When rhombohedral Mg₂RuGa₃ (space group R3̄m, #166) is calculated with optB88-vdW, the density of states N(E) averaged over approximately EF ± 0.4 eV is 0.409 states/eV per atom.
We ran r²SCAN on Hg substituting for Zn in Ti3WZn2 (space group P4/mmm) (1 in 8) and found that its unit-cell edge length a is 3.196 Å, its c-axis lattice parameter is 9.335 Å, its mean dopant-site bond length (CN = 14) is 2.983 Å and its volumetric strain based on volume per atom is 1.726 %.
When the Ga_Zn defect (site 2 of 2) in tetragonal TaPt₄Zn₃ (space group P4/mmm, #123) (x_Ga = 16.7%) is calculated with HSE06, the density of states N(E) averaged over approximately EF ± 0.4 eV is 0.272 states/eV per atom.
When the Cu_Pd defect (next to 6 Co, 2 Ni and 4 Pd) in orthorhombic Co₇Pd₃Ni₂ (space group Amm2, #38) (1 out of 9) is calculated with r²SCAN, the density of states N(E) averaged over approximately EF ± 0.4 eV is 0.889 states/eV per atom, the spin polarisation in the vicinity of the Fermi level is -68.90 %, the total spin moment ms of the cell is 45.98 μ_B and the maximum local spin moment is 2.018 μ_B.
We ran r²SCAN on tetragonal Ir₄Zn₅ (space group I4/mmm, #139) and found that its density of states N(E) averaged over approximately EF ± 0.2 eV is 0.562 states/eV per atom.
When the V_I⁰ defect (site 1 of 2) in hexagonal silver iodide (space group P6₃mc, #186) (32-atom host supercell, I-rich regime) is calculated with PET-OMat-S+D3(BJ) (machine-learned potential), the E_form is 2.81 eV.
When triclinic Pb₄Sn₂Mg₂Te₃S₅ (space group P1, #1) is calculated with HSE06, the average distance between S and its 6 nearest neighbours is 3.100 Å.
We ran r²SCAN on cubic Ta₆FeIr (space group Pm3̄, #200) and found that its compression modulus is 244 GPa.
When the v_Cr⁰ defect (site 1 of 3) in tetragonal V₄Cr₃Ga (space group P4/mmm, #123) (32 atoms/cell) is calculated with r²SCAN+rVV10, the density of states N(E) averaged over approximately EF ± 0.4 eV is 0.810 states/eV per atom.
When orthorhombic TaIr (001) (space group Pmma, #51) (9.6 Å thick film) is calculated with r²SCAN, the surface energy per unit area is 2.46 J/m².
We ran PBEsol on monoclinic Ti₂GeO₆ (space group C2/c, #15) and found that its volume per atom is 20.0 Å^3/atom.
We ran rev-vdW-DF2 on hexagonal ScTi₂Zn₆ (101̄0) (space group P6/mmm, #191) (6.4 Å thick film) and found that its electron work function is 4.53 eV.
When an ultrathin sheet of zirconium nitride chloride is calculated with HSEsol, the E_vac − E_VBM is 7.23 eV.
We ran rVV10 on a sheet of ZrPt4S5Se5 (space group Cm) (1 layer) (remark: doubtful) and found that its E_vac − E_VBM is 5.85 eV.
When monoclinic Y₃Sc₇ (010) (space group C2/m, #12) (4.7 Å thick film) is calculated with r²SCAN+rVV10, the electron work function is 2.79 eV.
When monoclinic Cu₄Al (010) (space group P2₁/m, #11) (8.3 Å thick film) is calculated with LDA, the density of states N(E) averaged over approximately EF ± 0.2 eV is 0.340 states/eV per atom.